Calculated properties

Compound  Symmetry  Theory  Spin polarisation of a current along its best direction [%]  Largest altermagnetic splitting [eV]  Mean altermagnetic splitting [eV]
CrPSe3  C2/m  DFT (r2SCAN)  0.0  0.00  0.000